When Zr₂Zn₂GaGe in P6̄m2, No. 187 is calculated with DFT (PBEsol), the theoretical energy band gap is 0.0 eV.

When GaAl₃SbAs₃ in Pmm2, No. 25 is calculated with DFT (PBEsol), the theoretical energy band gap is 0.7 eV.

When NbPdGe in P6₃mc, No. 186 (same cell size and shape as HfPdGe) is calculated with HSE06 hybrid DFT, the theoretical energy band gap is 0.0 eV.

When In₂AlAs₂Sb in I4̄m2, No. 119 is calculated with r²SCAN0, the theoretical energy band gap is 1.6 eV.

When CdSnSeO₆ in P312, No. 149 is calculated with PBEsol+D3, the theoretical energy band gap is 0.4 eV.

We ran rVV10 on SrBi₂O₄ in R3̄m, No. 166 (+1.5% uniaxial deformation along [112̄0]) and found that its theoretical energy band gap is 2.2 eV.

When SrMgZnN₂ in I4mm, No. 107 is calculated with optB86b-vdW, the theoretical energy band gap is 0.0 eV.

When Ag2HgCl3I in P1 is calculated with DFT (PBEsol), the theoretical energy band gap is 1.3 eV.

When Na₂LiRhCl₆ in R3, No. 146 (+0.8% uniaxial deformation along [0001]) is calculated with DD-r²SCANH, the theoretical energy band gap is 5.7 eV.

When H2HgF4 in C2/m is calculated with r²SCAN+D3(BJ) (remark: doubtful: two programs disagree under rVV10), the theoretical energy band gap is 3.2 eV.

We ran r2SCAN meta-GGA on Nb₅Ge in Cmmm, No. 65 and found that its theoretical energy band gap is 0.0 eV.

When PbCd₃Se₂S₂ in C2, No. 5 (+4.5% shear deformation between [001] and [010]) is calculated with PBEsol+D3(BJ), the theoretical energy band gap is 1.4 eV.

When tetragonal scheelite BiVO4 in I41/a (-1% biaxial strain in the (001) plane) is calculated with HSE06 hybrid DFT, the theoretical energy band gap is 3.3 eV.

We ran BEEF-vdW on BaSr₂Zn₃O₆ in C2, No. 5 and found that its theoretical energy band gap is 2.3 eV.

We ran B1WC on LiAgS in Cmme, No. 67 and found that its theoretical energy band gap is 2.8 eV.

We ran HSE06 hybrid DFT on TiW₂ in Cmme, No. 67 and found that its theoretical energy band gap is 0.0 eV.

When ZnSnF₆ in Fm3̄m, No. 225 is calculated with LAK, the theoretical energy band gap is 4.4 eV.

When Ti₄Al₃ in P6/mmm, No. 191 (+4.5% shear deformation between [11̄00] and [0001]) is calculated with HSE06 hybrid DFT, the theoretical energy band gap is 0.0 eV.

We ran HSE06 hybrid DFT on Zn₃HgW₂O₈ in P1, No. 1 and found that its theoretical energy band gap is 2.0 eV.

We ran HSE06 hybrid DFT on Ta2Nb3W in Cm and found that its theoretical energy band gap is 0.0 eV.

When Cs₂CdSnCl₆ in Fm3̄m, No. 225 is calculated with r²SCANh, the theoretical energy band gap is 2.7 eV.

When Mg₆Pd₂Zn in P3̄m1, No. 164 is calculated with HSE06 hybrid DFT, the theoretical energy band gap is 0.0 eV.

We ran LC-ωPBE on KLiBe2P2 in C2/m and found that its theoretical energy band gap is 6.6 eV.

When hexagonal graphite (C) (+2% [11̄00] uniaxial strain, lateral dimensions fixed) is calculated with HSE06 hybrid DFT, the theoretical energy band gap is 0.0 eV. In the lab, unstrained C (graphite, P63/mmc) shows a band gap of 0.0 eV (0 K).